## VSbP (P2/m)
r2SCAN+rVV10 results
remark: the magnetic order is undecided
largest atomic moment: 1.24 μB
magnetisation: 0.00 T
size of the spin polarisation at Fermi level: 0.00 %

## LiScCo2Pd2Sn2 (P4mm)
DFT (r2SCAN) results
remark: the magnetic order is undecided
largest atomic moment: 1.34 μB
magnetisation: 0.20 T
size of the spin polarisation at Fermi level: 11 %
lead of parallel spins over the best other order: 2 meV per magnetic atom

## Ba2NiPdO5 (C2/m, no. 12)
r2SCAN+U results
largest atomic moment: 0.86 μB
magnetisation: 0.00 T
lead of parallel spins over the best other order: -8 meV per magnetic atom

## YCo3Si (R-3m, no. 166)
DFT (r2SCAN) results
largest atomic moment: 1.99 μB
magnetisation: 0.13 T
size of the spin polarisation at Fermi level: 2 %
lead of parallel spins over the best other order: -5 meV per magnetic atom

## CaMn3Ge (I4/mmm, no. 139)
DFT (r2SCAN) results
largest atomic moment: 3.94 μB
magnetisation: 0.06 T
size of the spin polarisation at Fermi level: 7 %
lead of parallel spins over the best other order: -268 meV per magnetic atom

## Ba7Cu3Nb4O21 (R3, no. 146)
DFT (r2SCAN) results
remark: the magnetic order is undecided
largest atomic moment: 0.80 μB
magnetisation: 0.02 T
lead of parallel spins over the best other order: -106 meV per magnetic atom

## TiTaF7 (C2221, no. 20)
r2SCAN+U+rVV10 results
remark: the magnetic order is undecided
largest atomic moment: 1.25 μB
magnetisation: 0.19 T
lead of parallel spins over the best other order: 0.0 meV per magnetic atom

## Na2Be2Ni7ScAl12O36 (P1, no. 1)
DFT (r2SCAN) results
remark: the magnetic order is undecided
largest atomic moment: 0.76 μB
magnetisation: 0.02 T
lead of parallel spins over the best other order: 0.0 meV per magnetic atom